First-principles data

| Formula | Space group | System | Theory | Remark | Result |
|---|---|---|---|---|---|
| step Ir(acac)3* → Ir(CH3C(O)CC(CH3)O)(acac)2* + H* on the (111) face of iridium precovered by 3.7 NH adsorbates per nm² | - | 1.61 nm² cell, acac: acetylacetonate | r2SCAN+rVV10//rev-vdW-DF2 | the same calculation in rev-vdW-DF2 missed its lab check on clean surfaces' barriers; the layer has a lower arrangement that the search missed; the layer rearranges into a higher form than its reference, and a lower one may exist; the search may have missed a lower arrangement of the layer | activation barrier from the adsorbed reactant 0.65 eV |
| Rh(cyclo[CCHCHCHCH]) adsorbed on Si-terminated MnP-type RhSi(011) (axes b < a < c) precovered with 15.2 Si per nm² | - | 1.58 nm² cell | rev-vdW-DF2 | the surface itself rearranges; an adsorbed state may be short-lived | net Bader charge on the adsorbate -1.54 e; work function change on adsorption -0.46 eV; highest harmonic wavenumber of the adsorbate 3153 cm-1 |
| hydroxylated monoclinic HfO2(-111) surface (2.3 terminal OH/nm², 2.3 bridging OH/nm²) | - | Sn atom (in C4H13N2OSn; bonded to 2 N and O, and to 2 O of the surface) of the adsorbed product of the step O-Sn(NMe2)3* + H2O → O-Sn(NMe2)2(OH)* + HNMe2 (earlier: Sn(NMe2)4 binds at O-H and loses NMe2 as HNMe2), coverage = 0.76/nm2 | HSE06 ΔSCF on r2SCAN+rVV10 geometries | its lab check passed, but had no case like this; its calibration, in a metal, may not carry over; the product may have lower forms | core-level Sn 3d5/2 binding energy (from the vacuum level of the adsorbate-free surface, calibrated to one measured line) 491.79 eV |
| adjacent substitutional niobium (on the tungsten site) and carbon (on the sulfur site) in free-standing monolayer 2H-WS2 | - | - | HSE06 hybrid DFT | such sites, shapes and spins missed their lab check | net spin moment (charge +1) 0.0 μB; distance from the Nb atom to its nearest neighbour, C (charge +1) 2.19 Å; Bader charge of the Nb atom (charge +1) 1.76 e; distance from the C atom to its nearest neighbour, W (charge +1) 1.96 Å; Bader charge of the C atom (charge +1) -1.01 e; net spin moment (charge 0) 1 μB |
| amorphous InGaZnO4 with 6.9 OH/nm² | - | band of the bend of OH bonded to Ga and W (mixed with the symmetric Ga-O stretch of OH bonded to Ga and W; the 2nd highest in wavenumber of 3 such; one mode per cell) at the reacting site after the step O-WF5* + H2O → O-WF4(OH)* + HF (earlier: WF6 binds at O-H and loses F as HF), 1.2 nm² supercell | DFT (PBEsol) | not checked against measurements; one small patch, and a learned potential made the glass; the product may have lower forms; rough, from few k-points | infrared intensity (per cell, summed over both in-plane directions) 160 km/mol |
| a-InZnO (In:Zn = 1:2) | - | In atom (bonded to 6 O; 2.18 Å from the defect) at an O vacancy holding one H (charge +1; as H on metal; the missing O was bonded to 2 In and 2 Zn; nearest metals Zn at 1.9 Å, In at 2.1 Å, In at 2.2 Å, Zn at 2.7 Å and Zn at 3.4 Å) | HSE06 on r2SCAN geometries | such values missed their lab check, which had only other elements; a learned potential made the glass; includes a lasting rearrangement of the glass | quadrupole coupling C_Q of ¹¹⁵In 177 MHz |
| Al-O bond-breaking reaction in wet etching of Al silicate by aqueous HCl (cluster model Al(OH)2(H2O)-OSi(OH)3) | - | reactants plus 3 explicit H2O, preformed etchant complex conc. 1 M, incoming group attaches to the metal first | ωB97M-V/C-PCM//B3LYP-D4 | this method missed its lab check; includes the metal's uptake of water; the metal may hold too few waters; forms with a further bridge, which can be much lower, were left out | Gibbs energy of the reactant complex relative to the separated reactants (25 °C) -55.7 kJ/mol |
| antipolar orthorhombic (Pbca) HfO2 with Y on 12.5% of the cation sites and compensating vacancies on 3.12% of the O sites | - | clamped to the polar phase's (001) plane at +2% biaxial strain, in its own lowest orientation, one quasi-random Hf28Y4O62 cell | r2SCAN+rVV10 | not checked against measurements | shortest edge of the pseudocubic cell 4.981 Å; middle edge of the pseudocubic cell 5.158 Å; longest edge of the pseudocubic cell 5.349 Å |
| MoO(OH)Br2(ads) → MoO2Br2(ads) + H(ads) on Si-terminated Mo5Si3(110) | - | - | harmonic transition-state theory on RPBE//rev-vdW-DF2 | the barrier may be too low, as DFT didn't follow the whole path | log10 of the forward rate constant in s⁻¹ (200 °C) 0.2; log10 of the forward rate constant in s⁻¹ (300 °C) 2.4; log10 of the forward rate constant in s⁻¹ (400 °C) 4.0; log10 of the backward rate constant in s⁻¹ (300 °C, per site at unit coverages) 5.4 |
| GaN | - | F_{N}-As_{N} complex, charge +1, spin 1/2, about C1 symmetry, nucleus: N with 4 Ga at 1.92 to 1.96 Å, 3.37 Å from the atom with the most spin, mean of 2 alike | HSE06 hybrid DFT | this charge is never the stable one | isotropic ¹⁴N hyperfine coupling a 19.7 MHz; axial ¹⁴N hyperfine coupling b (A∥ = a + 2b) 3.07 MHz; net spin on the atom (in its Voronoi cell) 0.065 electrons; net s spin on the atom (in its PAW sphere) 0.007 electrons; net p spin on the atom (in its PAW sphere) 0.040 electrons |
| a-InGaO (In:Ga = 1:5) | - | O atom (bonded to 2 In and 2 Ga; 2.66 Å from the defect) at an O vacancy holding one H (charge +1; as H on metal; the missing O was bonded to 1 In and 2 Ga; nearest metals Ga at 2.0 Å, In at 2.1 Å, Ga at 3.0 Å, Ga at 3.1 Å and Ga at 3.6 Å) | r2SCAN meta-GGA | not checked against measurements; a learned potential made the glass; without the cell's charged background, about 0.2 eV higher per unit of positive charge; with the core hole its sign may differ | initial-state O 1s binding-energy shift (relative to its element's mean in the defect-free film) 0.44 eV; initial-state O 1s binding-energy shift (relative to the same atom without the defect) -0.05 eV |
| polar Pca2₁ phase of HfO2 with 6.25 cat.% Sc and compensating vacancies on 1.56% of O sites | - | biaxially strained (+1%) (111) film, single Hf30Sc2O63 SQS, coherent polarization reversal through the tetragonal structure | r2SCAN+rVV10 | the tetragonal structure is distorted | volume per cation site (at the transition state) 33.34 Å³; calculated band gap (at the transition state) 4.51 eV |
| tetragonal GeO2 | - | Rh_{Ge} center, charge 0, spin 1/2, about D2h symmetry, nucleus: O with 2 Ge at 1.88 Å and 1 Rh at 1.93 Å, 1.93 Å from the atom with the most spin, mean of 2 alike | r2SCAN on HSE06 geometries | - | quadrupole coupling eQVzz/h of ¹⁷O 6.60 MHz; net spin on the atom (in its Voronoi cell) 0.093 electrons |
| NiAl | Pm-3m | solute Os atoms, chemical potentials bounded by the elemental phases or spontaneous vacancy formation, competing compounds not considered | optB86b-vdW on r2SCAN geometries | the same calculation in r2SCAN missed its lab check; this route is in doubt | equilibrium activation energy of diffusion by Al vacancies, from its most stable site (Ni-rich) 3.03 eV; equilibrium activation energy of diffusion by Al vacancies, from its most stable site (Al-rich) 6.22 eV |
| Ge–Ge oxidation by H2O2(aq) in the Ge(OH)F2-GeH3 cluster model of Ge | - | 3 extra explicit H2O, [etchant] = 1 M, multistep oxidation pathway | ωB97M-V/C-PCM//B3LYP-D4 | this method missed its lab check; in ωB97M-V/SMD it lies below a neighboring minimum, so is no barrier from that side | Gibbs energy of the second transition state relative to the separated reactants (H transfer, 25 °C) 22.0 kJ/mol |
| silicon nitride wet-etch step in which aqueous HF with HCl breaks the Si-N bond of the model cluster Si(NH2)(OH)2-NHSiH3 | - | associative mechanism, 3 additional explicit waters, preformed etchant complex at 1 mol/L | r2SCAN-D4/SMD//B3LYP-D4 | this method missed its lab check; the change with temperature is unreliable; probably overstates the barrier, as another protonated group would leave first; rough, as its top isn't a saddle; ωB97M-V's Si-N barriers are far below those from measured etch rates | log10 of the Eyring rate per bond in s⁻¹ (80 °C, 1 mol/L of preassociated etchant) 10.1 |
| zincblende SiGe | - | Cu_{Si} center, an ordered alloy, charge -3, atom: Cu with 4 Ge at 2.29 Å, part of the defect | HSE06 ΔSCF on r2SCAN geometries | such values missed their lab check, which had only other elements; one k-point can split like atoms by about 0.3 eV | core-level Cu 2p binding-energy shift (relative to interstitial Cu at charge +1) -2.45 eV |
| gas-phase dissociation Mn(OH)(hfac) → Mn(hfac) + OH | - | hfac: hexafluoroacetylacetonato | PBE0-D3(BJ)//ωB97X-D3(BJ) | not checked against measurements | bond dissociation energy at 0 K 4.19 eV |
| Si | - | Cr_{i}-Zn_{Si} complex, charge 0, spin 2, about Cs symmetry, nucleus: Si with 4 Si at 2.33 to 2.41 Å and 1 Cr at 2.55 Å, 2.55 Å from the atom with the most spin | PBEsol on HSE06 geometries | - | net spin on the atom (in its Voronoi cell) 0.085 electrons |
| Ti5Si3 | P63/mcm | interstitial Ar diffusion, highest-lying saddle-point configuration for argon migration in the [001] direction, 3-fold coordinated by titanium | r2SCAN meta-GGA | - | Bader charge of Ar -0.41 e; Bader volume of Ar 16.1 Å³ |
| ScBr3* → ScBr2* + Br* on Al-precovered Al/Sc-terminated Al3Sc(111) (16.4 Al/nm²) | - | 1.16 nm² surface supercell | r2SCAN+rVV10//rev-vdW-DF2 | the same calculation in rev-vdW-DF2 missed its lab check on clean surfaces' barriers; the surface itself rearranges; the barrier may be too high, as the path starts above the reactants' lowest state | activation barrier from the adsorbed reactant 0.83 eV |
| TiN(001)/amorphous SiO2/TiN(001) with an excess of 1.7 O atoms nm⁻² | - | O atom (bonded to 1 Si at 1.62 Å and 1 La at 2.20 Å with an angle of 149°; bonded to the added La; 3.7 Å into the amorphous SiO2 from the electrode's outer plane) at La on Si's site (2.9 Å into the amorphous SiO2 from the electrode's outer plane) in a stack | r2SCAN meta-GGA | one small model of the interface; atoms move off their sites | Bader charge of O (ground state) -1.50 e; gain of electrons on the atom with a core hole (in the bands within about 1 eV of the Fermi level) 0.00 |
| gaseous SnH3(vinyl) | - | name: trihydrido(vinyl)tin | G0W0@ωB97X-D3(BJ)//ωB97X-D3(BJ) | not checked against measurements | binding energy of occupied level 2 (counted from the highest, with levels of like energy grouped) 10.9 eV; binding energy of occupied level 3 (counted from the highest, with levels of like energy grouped) 11.8 eV; binding energy of occupied level 4 (counted from the highest, with levels of like energy grouped) 14.2 eV; binding energy of occupied level 5 (counted from the highest, with levels of like energy grouped) 15.6 eV; binding energy of occupied level 6 (counted from the highest, with levels of like energy grouped) 17.1 eV; binding energy of occupied level 7 (counted from the highest, with levels of like energy grouped) 19.2 eV |
| TaSi2 | P6222 | unsupported (10-10) film with a thickness of 0.78 nm, made, atomic layers: 11, termination: Si on both faces, as-cut spacing to next Si layer: 0.66 Å | PBEsol on rescaled r2SCAN geometries | not checked against measurements | excess energy over the bulk crystal (0 K, surplus atoms referred to diamond Si) 0.484 eV/atom; excess energy per nominal surface area (0 K, surplus atoms referred to diamond Si) 2.11 J/m² |